First-principles data

Formula & Space group & Method & Cell volume per atom [Å³/atom] \\
\hline
Sr₂CoAg & P4/mmm, No. 123 & PBEsol & 25.3 \\